formula & symmetry & case & functional & remark & result \\
\hline
Au1 Cs1 F6 Rb1 & Cm, #8 & (010) in-plane biaxial strain of +2% & GGA-PBEsol & doubtful: the average over energy may be far from the value at the Fermi level itself, and can even change the other way & density of electronic states g(E) within roughly 0.2 eV on either side of the Fermi level 0.595 states/eV per atom \\
ordered TaGe$_{0.5}$Si$_{1.5}$ & P4/nmm, #129 & fixed W$_2$GeSi$_3$ cell & GGA-PBEsol & - & density of electronic states g(E) within roughly 0.4 eV on either side of the Fermi level 0.270 states/eV per atom \\
AgAu5Zn2 & I4/mmm & - & PET-MAD-S 1.6 (machine-learned potential) & - & Voigt–Reuss–Hill shear modulus 18.21 GPa; aggregate Young's modulus Y (VRH) 51.73 GPa; elastic tensor component C$_{11}$ 121.4 GPa; elastic tensor component C$_{12}$ 97.49 GPa; elastic tensor component C$_{13}$ 102.7 GPa; elastic tensor component C$_{33}$ 125.8 GPa \\
Y2ZrN3 & P-3m1 & at 16 GPa & MS-B86bl & - & cell volume per atom 12.7 Å^3/atom \\
Y2HfN3 & P-3m1 & - & r²SCAN+SOC & - & cell volume per atom 13.4 Å^3/atom \\
SnZnO2 & P63mc & - & r²SCAN+rVV10 & - & volumetric mass density 5.929 g/cm^3; average nearest-neighbour interatomic distance 2.047 Å; unit-cell parameter a 3.306 Å; c lattice constant 12.78 Å; avg. 1NN shell distance (O site) 2.068 Å \\
SrAgI2Br & C2 & on the lattice of BaAgI2Br & DD-RSH-CAM & - & calculated lowest direct bandgap 4.700 eV \\
Mg4 O3 S1 & Amm2, #38 & - & r²SCAN & - & volumetric mass density 2.510 g/cm^3; average nearest-neighbour interatomic distance 2.018 Å; unit-cell parameter a 3.436 Å; lattice parameter b 7.896 Å; c lattice constant 8.646 Å; average distance between S and its 4 nearest neighbours 2.343 Å \\
Ba3 Lu4 O9 & R3, #146 & shear strain of +1.5% between the [1$\bar{1}$00] and [0001] directions & r²SCAN & - & average nearest-neighbour interatomic distance 2.266 Å; shortest center-to-vertex distance in the O coordination polyhedron 2.155 Å; first-shell O bond distance (max.) 2.370 Å \\
Li1 N3 & R$\bar{3}$m, #166 & - & HSE & - & calculated lowest direct bandgap 5.688 eV \\
Fe7 Mn2 & P$\bar{3}$1m, #162 & - & LAK & not the ground state; doubtful & calculated energy band gap 0.00 eV \\
TiPt8 & I4/mmm & - & SevenNet-0 (machine-learned potential) & - & min. optical phonon freq. at Γ (imag. as negative) 44.02 cm^-1 \\
Co2 Ni2 Pd1 Pt1 & Imm2, #44 & - & AM05 & - & cell volume per atom 11.9 Å^3/atom \\
Al2 S2 Se1 & Imm2, #44 & - & MACE-MPA-0+D3(BJ) (machine-learned potential) & - & formation energy from the elements -1.02 eV/atom \\
GeCl2 & P212121 & - & HSE & - & calculated energy band gap 3.31 eV \\
Cu1 Lu1 O1 S1 & R$\bar{3}$m, #166 & - & TASK & - & calculated energy band gap 2.64 eV \\
O3 Si1 Zn1 & R32, #155 & - & rigid-ion Morse (force field) & without LO-TO splitting & maximum zone-center phonon frequency (no LO-TO splitting) 920 cm^-1 \\
Ba1 O3 & Aea2, #41 & at 2.5 GPa & r²SCAN & - & min. optical phonon freq. at Γ (imag. as negative) 14.74 cm^-1; ε$_∞$ (isotropic average) 3.053; mean long-wavelength refractive index 1.747 \\
Mo3 S5 Te1 & P31m, #157 & - & rVV10 & - & elastic tensor component C$_{33}$ 50.28 GPa; elastic tensor component C$_{44}$ 12.67 GPa; ν$_H$ 0.345 \\
Ni1 Pt1 W2 & Pmmm, #47 & - & GGA-PBEsol & - & resistivity ρ at 300 K 18.0 μΩ cm \\
Ag1 Ge1 Hg1 Na1 S1 Se3 & P1, #1 & (010) in-plane biaxial strain of -2% & GGA-PBEsol & - & ΔE vs. the undeformed cell 1.445 meV atom⁻¹; average in-plane stress (σ$_{xx}$ + σ$_{yy}$)/2 (tensile > 0) -0.426 GPa \\
Fe1 Ir2 Rh2 & Cm, #8 & - & PET-OMat-S (machine-learned potential) & not the ground state & polycrystalline transverse sound velocity 3.333 km/s; Debye temperature (elastic) 458.9 K \\
TaPt & Cmcm & - & HSE & - & compression modulus 256 GPa \\
Al1 Mo1 Nb1 Ti1 & P4mm, #99 & shear strain of +3.6% between the [001] and [110] directions & r²SCAN & - & density of electronic states g(E) within roughly 0.2 eV on either side of the Fermi level 0.462 states/eV per atom; mean Fermi speed 2.950 10⁵ m/s; ΔE vs. the undeformed cell 5.217 meV atom⁻¹; shear stress 2.759 GPa \\
Sr2CuSi & R3m & - & HISS & - & cell volume per atom 32.5 Å^3/atom \\
Hf2InN & P63/mmc & - & MACE-MPA-0 (machine-learned potential) & - & elastic tensor component C$_{44}$ 85.53 GPa; ν$_H$ 0.281; longitudinal sound velocity v$_l$ (polycrystalline) 4.646 km/s; polycrystalline transverse sound velocity 2.563 km/s; Debye temperature (elastic) 332.0 K \\
ordered In$_{0.5}$Ga$_{0.5}$N & R3m, #160 & - & PET-OMat-S (machine-learned potential) & - & min. optical phonon freq. at Γ (imag. as negative) 65.22 cm^-1 \\
Pb3 Se1 Te2 & P$\bar{3}$m1, #164 & - & PBE0 & - & calculated energy band gap 1.59 eV \\
NbS2F2 & P-1 & at 1 GPa & rev-vdW-DF2 & - & cell volume per atom 16.3 Å^3/atom \\
Lu1 N4 Zr3 & Pm$\bar{3}$m, #221 & - & N12-SX & - & density of electronic states g(E) within roughly 0.2 eV on either side of the Fermi level 0.209 states/eV per atom \\
Ba1 O4 Pt1 Rb2 & I$\bar{4}$m2, #119 & - & HSE & - & min. optical phonon freq. at Γ (imag. as negative) -48.30 cm^-1 \\
Al2 As3 In6 N5 & Cm, #8 & - & r²SCAN & - & formation energy from the elements -0.24 eV/atom \\